{"formula": "monoclinic HfO2", "sg": "P21/c", "case": "In on Hf's site next to interstitial H, charge +1, spin 1/2, about C1 symmetry, nucleus: Hf with 7 O at 2.05 to 2.27 Å, 2.11 Å from the atom with the most spin", "xc": "r2SCAN on HSE06 geometries", "site spin magnetisation (Voronoi-cell integration) [electrons]": -0.008}
{"formula": "zinc-blende GaAs", "sg": "F-43m", "case": "Cr on Ga's site, charge -1, spin 2, about Cs symmetry, nucleus: Ga with 4 As at 2.44 to 2.47 Å, 3.99 Å from the atom with the most spin, mean of 4 alike", "xc": "DD-PBE0 on HSE06 geometries", "site spin magnetisation (Voronoi-cell integration) [electrons]": 0.012}
{"formula": "4H-CSi", "sg": "No. 186", "case": "chlorine replacing carbon adjacent to silicon on the carbon site, 4H polytype, charge +2, spin 1/2, on the hexagonal site of C and the quasi-cubic site of C, about Cs symmetry, nucleus: Si with 4 C at 1.88 to 1.92 Å and 1 Si at 2.62 Å, 2.62 Å from the atom with the most spin", "xc": "HSE06", "site spin magnetisation (Voronoi-cell integration) [electrons]": 0.057, "site-projected net spin of p character (PAW sphere) [electrons]": 0.001, "integrated d spin density inside the atomic PAW sphere [electrons]": 0.016}
{"formula": "Si", "case": "substitutional indium atom adjacent to a substitutional sulfur atom, charge 0, spin 1/2, about C3v symmetry, nucleus: Si with 4 Si at 2.35 to 2.36 Å, 3.86 Å from the atom with the most spin, mean of 3 alike", "xc": "DD-PBE0 on HSE06 geometries", "remark": "probably depends on the cell's size", "site spin magnetisation (Voronoi-cell integration) [electrons]": 0.008}
{"formula": "zincblende GeSi", "sg": "No. 216", "case": "tin replacing germanium adjacent to hydrogen at an interstitial site, an ordered alloy, charge 0, spin 1/2, about C3v symmetry, nucleus: Ge with 4 Si at 2.40 Å, 4.04 Å from the atom with the most spin, mean of 3 alike", "xc": "r2SCAN on HSE06 geometries", "remark": "this charge is never the stable one; sensitive to the k-mesh", "site spin magnetisation (Voronoi-cell integration) [electrons]": 0.022}
{"formula": "Ge", "case": "substitutional manganese atom, at the measured lattice, charge -1, spin 2, about Cs symmetry, nucleus: Ge with 4 Ge at 2.43 to 2.46 Å, 4.01 Å from the atom with the most spin, mean of 2 alike", "xc": "DD-PBE0 on HSE06 geometries", "site spin magnetisation (Voronoi-cell integration) [electrons]": 0.014}
{"formula": "alpha-Al2O3", "sg": "R-3c", "case": "Zr on Al's site next to interstitial H, charge -2, spin 1, about C3 symmetry, nucleus: Al with 6 O at 1.84 to 1.98 Å, 4.77 Å from the atom with the most spin, mean of 3 alike", "xc": "PBEsol on HSE06 geometries", "remark": "not a gapped ground state in this method", "site spin magnetisation (Voronoi-cell integration) [electrons]": 0.004}
{"formula": "β-Si3N4", "sg": "P63/m", "case": "Si on N's site next to Si on N's site, charge +1, spin 1/2, on the N site with 3 Si at a mean 1.73 Å and the N site with 3 Si at a mean 1.73 Å, about C3 symmetry, nucleus: Si with 4 Si at 2.20 to 2.43 Å, part of the defect, 2.43 Å from the atom with the most spin", "xc": "PBEsol on HSE06 geometries", "remark": "this charge is never the stable one", "site spin magnetisation (Voronoi-cell integration) [electrons]": 0.263}
{"formula": "cubic C", "sg": "No. 227", "case": "substitutional aluminum atom adjacent to a substitutional beryllium atom, charge +1, spin 1, about C3v symmetry, nucleus: C with 4 C at 1.53 to 1.55 Å, 2.42 Å from the atom with the most spin, mean of 3 alike", "xc": "r2SCAN on HSE06 geometries", "site spin magnetisation (Voronoi-cell integration) [electrons]": 0.028}
{"formula": "zircon-type HfO4Si", "case": "lanthanum replacing hafnium adjacent to phosphorus replacing silicon, charge -1, spin 1/2, about C1 symmetry, nucleus: Si with 4 O at 1.62 to 1.63 Å, 3.29 Å from the atom with the most spin", "xc": "DD-PBE0 on HSE06 geometries", "remark": "this charge is never the stable one", "site spin magnetisation (Voronoi-cell integration) [electrons]": 0.009}
{"formula": "InP", "case": "selenium replacing phosphorus adjacent to an indium vacancy, charge -1, spin 1/2, about Cs symmetry, nucleus: P with 4 In at 2.56 to 2.58 Å, 4.06 Å from the atom with the most spin, mean of 2 alike", "xc": "PBEsol on HSE06 geometries", "site spin magnetisation (Voronoi-cell integration) [electrons]": 0.048}
{"formula": "monoclinic ZrO2", "sg": "P21/c", "case": "C on O's site next to Si on Zr's site, charge -1, spin 1/2, on the O site with 4 Zr at a mean 2.21 Å, about C1 symmetry, nucleus: Si with 3 O at 1.66 to 1.73 Å and 1 C at 1.86 Å, part of the defect, 1.86 Å from the atom with the most spin", "xc": "PBEsol on HSE06 geometries", "remark": "this charge is never the stable one", "site spin magnetisation (Voronoi-cell integration) [electrons]": 0.005}
{"formula": "cubic O3Y2", "case": "interstitial oxygen adjacent to interstitial oxygen, charge -1, spin 1/2, about C1 symmetry, nucleus: Y with 7 O at 2.23 to 2.37 Å, 2.26 Å from the atom with the most spin", "xc": "PBEsol on HSE06 geometries", "remark": "this charge is never the stable one", "site spin magnetisation (Voronoi-cell integration) [electrons]": -0.005}
{"formula": "hexagonal La2O3", "case": "yttrium replacing lanthanum adjacent to an oxygen vacancy, charge +1, spin 1/2, on the O site with 6 La at a mean 2.73 Å, about Cs symmetry, nucleus: Y with 6 O at 2.19 to 2.61 Å, part of the defect, 3.97 Å from the atom with the most spin", "xc": "r2SCAN on HSE06 geometries", "site spin magnetisation (Voronoi-cell integration) [electrons]": 0.105}
{"formula": "HfO4Zr", "sg": "No. 7", "case": "aluminum replacing hafnium adjacent to fluorine replacing oxygen, polar orthorhombic phase, Hf and Zr in alternate (001) planes, charge -1, spin 1/2, on the O site with 2 Hf and 1 Zr at a mean 2.11 Å, about C1 symmetry, nucleus: Hf with 7 O at 2.06 to 2.33 Å, 3.26 Å from the atom with the most spin", "xc": "HSE06", "site spin magnetisation (Voronoi-cell integration) [electrons]": 0.075, "site-projected net spin of p character (PAW sphere) [electrons]": 0.001, "integrated d spin density inside the atomic PAW sphere [electrons]": 0.063}
{"formula": "AlN", "case": "sulfur replacing nitrogen adjacent to a nitrogen vacancy, charge -1, spin 1/2, about C1 symmetry, nucleus: S with 4 Al at 2.21 to 2.33 Å, part of the defect, 3.46 Å from the atom with the most spin", "xc": "HSE06", "site spin magnetisation (Voronoi-cell integration) [electrons]": 0.012, "integrated d spin density inside the atomic PAW sphere [electrons]": 0.002}
{"formula": "tetragonal O3SrTi", "case": "cobalt replacing titanium, charge -1, spin 2, about C1 symmetry, nucleus: Ti with 6 O at 1.87 to 2.04 Å, 3.88 Å from the atom with the most spin", "xc": "DD-PBE0 on HSE06 geometries", "remark": "the ground state is unsure; some of the distortion may be the host's own", "site spin magnetisation (Voronoi-cell integration) [electrons]": 0.013}
{"formula": "bixbyite In2O3", "sg": "Ia-3", "case": "Mo on In's site next to interstitial O, charge 0, spin 1/2, on the In site with 6 O at a mean 2.19 Å, about C1 symmetry, nucleus: In with 6 O at 2.12 to 2.22 Å, 3.32 Å from the atom with the most spin", "xc": "HSE06", "site spin magnetisation (Voronoi-cell integration) [electrons]": 0.004, "s-orbital spin population in the atom's PAW sphere [electrons]": 0.004, "site-projected net spin of p character (PAW sphere) [electrons]": 0.001}
{"formula": "orthorhombic N2OSi2", "sg": "No. 36", "case": "manganese replacing silicon, charge 0, spin 3/2, about C1 symmetry, nucleus: Si with 1 O at 1.62 Å and 3 N at 1.71 to 1.73 Å, 3.03 Å from the atom with the most spin", "xc": "HSE06", "site spin magnetisation (Voronoi-cell integration) [electrons]": 0.009, "s-orbital spin population in the atom's PAW sphere [electrons]": 0.002, "site-projected net spin of p character (PAW sphere) [electrons]": 0.004, "integrated d spin density inside the atomic PAW sphere [electrons]": 0.002}
{"formula": "zinc-blende GaP", "sg": "F-43m", "case": "Cu on Ga's site, charge 0, spin 1, about C3v symmetry, nucleus: P with 4 Ga at 2.36 to 2.38 Å, 5.92 Å from the atom with the most spin, mean of 6 alike", "xc": "PBEsol on HSE06 geometries", "remark": "sensitive to the k-mesh", "site spin magnetisation (Voronoi-cell integration) [electrons]": 0.037}
{"formula": "rutile SnO2", "sg": "P42/mnm", "case": "C on O's site, charge +3, spin 1/2, about C1 symmetry, nucleus: Sn with 4 O at 1.96 to 2.12 Å and 1 C at 2.18 Å, 2.18 Å from the atom with the most spin", "xc": "HSE06", "remark": "this charge is never the stable one; a lower, rearranged state exists", "site spin magnetisation (Voronoi-cell integration) [electrons]": 0.068, "s-orbital spin population in the atom's PAW sphere [electrons]": 0.055, "site-projected net spin of p character (PAW sphere) [electrons]": 0.037, "integrated d spin density inside the atomic PAW sphere [electrons]": 0.012, "f component of the site's PAW-sphere spin magnetisation [electrons]": 0.003}
{"formula": "alpha-quartz GeO2", "sg": "No. 152", "case": "yttrium replacing germanium adjacent to hydrogen at an interstitial site, charge +1, spin 1/2, about C1 symmetry, nucleus: Y with 7 O at 2.01 to 3.03 Å, part of the defect, 3.03 Å from the atom with the most spin", "xc": "PBEsol on HSE06 geometries", "remark": "a lower, rearranged state exists", "site spin magnetisation (Voronoi-cell integration) [electrons]": -0.003}
{"formula": "GaN", "case": "arsenic replacing nitrogen adjacent to iron replacing gallium, charge +1, spin 2, about C3v symmetry, nucleus: N with 1 Fe at 1.91 Å and 3 Ga at 1.95 to 1.98 Å, 1.91 Å from the atom with the most spin, mean of 3 alike", "xc": "r2SCAN on HSE06 geometries", "remark": "may be spin-contaminated", "site spin magnetisation (Voronoi-cell integration) [electrons]": 0.152}
{"formula": "α-quartz O2Si", "sg": "No. 154", "case": "carbon replacing oxygen adjacent to zirconium replacing silicon, charge +1, spin 1/2, about C1 symmetry, nucleus: Si with 3 O at 1.60 to 1.72 Å and 1 C at 1.82 Å, 1.82 Å from the atom with the most spin", "xc": "r2SCAN on HSE06 geometries", "remark": "a lower, rearranged state exists", "site spin magnetisation (Voronoi-cell integration) [electrons]": 0.033}